DFT results

rutile (TiO₂), +3.6% [110]/[001] shear strain | PBEsol | average electronic part of the relative permittivity 7.897 | direction-averaged n(0) 2.810 [experimental value: unstrained TiO2 (rutile, P42/mnm): electronic permittivity = 7.3 (square of refractive index), refractive index = 2.903 (at 589 nm, higher of two principal indices)]
BaSrScAsO₆ (F4̄3m, no. 216) | r2SCAN+D3(BJ)-ATM | average electronic part of the relative permittivity 4.240 | direction-averaged n(0) 2.059 | n_e − n_o 0.000
Mg₄ZnSe₅ (magnesium zinc selenide) (I4/m, no. 87) | PBEsol | average electronic part of the relative permittivity 7.776 | direction-averaged n(0) 2.788
K2ThCu2S4 (C2/m) | r2SCAN+D3(BJ) (remark: doubtful) | average electronic part of the relative permittivity 5.331 | direction-averaged n(0) 2.309
Bi₂OSe₂ (Cmc2₁, no. 36) | PBEsol (remark: doubtful) | average electronic part of the relative permittivity 15.19 | average lattice thermal conductivity at 300 K 0.947 W/m-K | direction-averaged lattice contribution to the thermal conductivity at 300 K with every element isotopically pure 0.950 W/m-K | direction-averaged n(0) 3.897
Na₃Li₂InO₄ (sodium lithium indium oxide) (C2, no. 5) | GAM | average electronic part of the relative permittivity 3.337 | direction-averaged n(0) 1.827
KAgAcScSe₄ (P2/m, no. 10) | r²SCAN | average electronic part of the relative permittivity 6.554 | direction-averaged n(0) 2.560
LiSnBr3 (P21/m) | PBEsol | average electronic part of the relative permittivity 4.259 | direction-averaged n(0) 2.064
B2NP (Pmc21) | PBEsol (remark: doubtful) | average electronic part of the relative permittivity 9.630 | average lattice thermal conductivity at 300 K 149.0 W/m-K | direction-averaged lattice contribution to the thermal conductivity at 300 K with every element isotopically pure 159.5 W/m-K | direction-averaged n(0) 3.103
Al₃Ga₅C₂O₈ (P1, no. 1) | r2SCAN+D4 | average electronic part of the relative permittivity 3.527 | direction-averaged n(0) 1.878
ZrGeO₄ (Cmmm, no. 65) | PBEsol | average electronic part of the relative permittivity 4.962 | direction-averaged n(0) 2.228
B2PAs (P-4m2), at 12 GPa | LDA (remark: doubtful) | average electronic part of the relative permittivity 9.437 | direction-averaged n(0) 3.072